Calculations on the reaction Mo(CO)6 → Mo(CO)5* + CO at a full inhibitor layer of 2,2,6,6-tetramethyl-3,5-heptanedione (enol) (bound by Hthd + NH2* → C11H19O2* + NH3; 1.7 per nm²), less one molecule per cell, on amorphous Si3N4, surface groups: 4.3 NH2/nm² + 4.3 NH/nm² (1.16 nm² periodic slab model) with r2SCAN+rVV10 (remark: one patch of a glass that a learned potential made; the reference layer relaxed to a lower form; the slab has a lower form) yield a reacting Mo-N distance at the transition state of 2.92 Å and a reacting Mo-C distance at the transition state of 2.92 Å.